crystal  space group  system  functional  result
monoclinic Ag<sub>2</sub>B<sub>2</sub>SeS<sub>3</sub>  #5  -  r2SCAN, from the elastic constants  longitudinal sound velocity v<sub>l</sub> (polycrystalline average) 4.97 km s⁻¹; v<sub>t</sub> (polycrystal) 2.29 km s⁻¹; θ<sub>D</sub> from the elastic constants C<sub>ij</sub> 298 K
hexagonal Ni<sub>3</sub>InGe<sub>2</sub> (20-21)  #191  spin polarization neglected  r²SCAN  work function φ 4.68 eV